We ran r2SCAN on HSE06 geometries on the Sc_Al-Ti_Al complex in w-AlN (charge 0, spin 1/2, about Cs symmetry, nucleus: Al with 4 N at 1.88 to 1.91 Å, 2.98 Å from the atom with the most spin, mean of 2 alike) (remark: the sign means little, as η is near 1) and found that its quadrupole coupling eQVzz/h of ²⁷Al is 2.72 MHz. We ran r2SCAN on HSE06 geometries on Hf on Al's site next to Si on Al's site in theta-Al2O3 (space group C2/m) (charge +1, spin 1/2, on the Al site with 4 O at a mean 1.77 Å and the Al site with 6 O at a mean 1.93 Å, about Cs symmetry, nucleus: Al with 6 O at 1.84 to 2.01 Å, 4.38 Å from the atom with the most spin) (remark: this charge is never the stable one; the sign means little, as η is near 1) and found that its quadrupole coupling eQVzz/h of ²⁷Al is -4.45 MHz.